First-principles data

Calculations on Zr3S2Te4 (space group P3m1, no. 156) with rVV10 yield an elastic constant C33 of 41.36 GPa, an elastic constant C44 of 11.08 GPa and a Voigt-Reuss-Hill Poisson ratio ν_VRH of 0.250.
Calculations on GaAgSrCa (space group F-43m, no. 216) with GGA-PBEsol yield a density of states within about 0.2 eV of the Fermi energy of 0.734 states/eV per atom, an average Fermi velocity of 5.060 10⁵ m/s, an arithmetic mean of the Voigt and Reuss shear moduli of 18.07 GPa, a Young's modulus (Voigt–Reuss–Hill average) of 46.77 GPa, an elastic constant C11 of 51.59 GPa and an elastic constant C12 of 30.97 GPa.
Calculations on Au2Pd3Zr (space group Cmmm, no. 65) (-2% biaxial strain in the (001) plane) with MACE-MPA-0 (machine-learned potential) (remark: without LO-TO splitting) yield a highest-frequency Γ mode without LO–TO splitting of 190 1/cm.
With DFT-LDA, we obtain for CdCN2 (space group I-4m2, no. 119) (remark: without LO-TO splitting) a highest-frequency Γ mode without LO–TO splitting of 2100 1/cm.